First-principles data

formula  system  method  remark  result
corundum (aluminum oxide)  vacancy-calcium pair (V_{Al}–Ca_{Al}), charge -2, atom: O with 1 O at 1.49 Å, 2 Al at 1.87 to 1.93 Å and 1 Ca at 2.16 Å, 1.8 Å from the defect  PBEsol ΔSCF on r2SCAN geometries  such values missed their lab check; less sure, as charge may have moved towards the hole  O 1s core-level binding energy shift from the defect-free crystal 1.11 eV
SiO2 on Si(001)  O atom (bonded to 1 Si at 1.60 Å and 1 Al at 1.68 Å with an angle of 121°; bonded to the added Al; 4.3 Å into the amorphous SiO2 from the interface) at a Si dangling bond (backed by three O) with Al in place of the Si (charge 0; 3.2 Å into the amorphous SiO2 from the interface) in a stack  r2SCAN ΔSCF on HSE06 geometries  atoms' shifts narrowly missed their lab check; one small model of the interface  O 1s chemical shift relative to the same atom in the absence of the defect -0.45 eV